DFT results

r2SCAN + SOC run on RuAl₂ in I4/mmm, r2SCAN-relaxed structure (remark: its Fermi surface is small, so slight doping could change this greatly; it has a gap, or nearly one, in some functional, so may be no metal) finished: ⟨vF⟩ = 2.79 ×10⁵ m/s